DFT results

r²SCAN+rVV10 predicts that orthorhombic Au2SiS3 (space group #21) has a V/N of 23.8 Å3/atom.
r²SCANh predicts that monoclinic AgSc31Se32S16 (space group #12) has a V/N of 23.3 Å3/atom.
r²SCAN predicts that tetragonal KNi10Si5 (space group #83) has a V/N of 13.8 Å3/atom.
r²SCAN+rVV10 gives LaDyO3 (space group Pnma) a V/N of 15.1 Å3/atom.
r²SCAN gives cubic Ti7Pt8AlSi8 (space group #216) a V/N of 16.8 Å3/atom.
r²SCAN gives MgPd2Al (space group I4/mmm) a V/N of 14.8 Å3/atom.
HSE06 gives tetragonal Sr2TiVO6 (space group #139) a V/N of 11.6 Å3/atom.
r²SCAN gives trigonal Sr5La2Pd17 (space group #156) a V/N of 19.7 Å3/atom.
r²SCAN predicts that orthorhombic Tl2Ba21F48 (space group #65) has a V/N of 19.5 Å3/atom.
r²SCAN+D3 gives orthorhombic CoSbSe (space group #31) a V/N of 18.2 Å3/atom.
r²SCAN+rVV10 predicts that triclinic LuTe3 (space group #2) has a V/N of 33.4 Å3/atom.
HSEsol predicts that Mg6Cd6Sn12P23H (space group P1) has a V/N of 24.4 Å3/atom.